Simulation summary

The (100) face of tetragonal perovskite TiSnO3 (terminated by a half layer of SnO over TiO2) was studied in r2SCAN, where its shift of the outer Sn atoms toward the vacuum, relative to the slab midplane equals -0.10 Å and its shift of the outer O atoms toward the vacuum, relative to the slab midplane equals -0.18 Å.
The (111) face of Sr-Rh-Ga compound SrRh2Ga2 (Fddd, #70) (terminated by Sr over Ga) was studied in r2SCAN, where its shift of the outer Sr atoms toward the vacuum, relative to the slab midplane equals -0.19 Å.
Within r²SCAN+rVV10, the (001) face of Nb2PS10 (P2_12_12, #18) (terminated by S over 2 S) is found to have a shift of the outer S atoms toward the vacuum, relative to the slab midplane of 0.01 Å.
The (121) surface of MoNi4 (I4/m) (ending in MoNi4 over MoNi4) was studied in r2SCAN, where its shift of the outer Ni atoms toward the vacuum, relative to the slab midplane equals -0.03 Å and its shift of the outer Mo atoms toward the vacuum, relative to the slab midplane equals -0.09 Å.
The (112) face of Sr-Mg-In compound SrMgIn3 (I-4m2, #119) (terminated by In over SrMgIn) was studied in r2SCAN, where its shift of the outer In atoms toward the vacuum, relative to the slab midplane equals -0.10 Å.
The (001) surface of PrSn2 (Cmmm) (ending in half a plane of Pr2Sn over 3 Sn) was studied in r2SCAN, where its shift of the outer Pr atoms toward the vacuum, relative to the slab midplane equals -0.23 Å and its shift of the outer Sn atoms toward the vacuum, relative to the slab midplane equals -0.01 Å.
The (10-1) face of Sr2AlGeP (P2_1/m, #11) (terminated by Ge over Sr) was studied in r²SCAN+rVV10, where its shift of the outer Ge atoms toward the vacuum, relative to the slab midplane equals -0.47 Å.
The (001) face of Rb2O2 (rubidium oxide) (Immm, #71) (terminated by Rb over 2 O) was studied in r2SCAN, where its shift of the outer Rb atoms toward the vacuum, relative to the slab midplane equals -0.26 Å.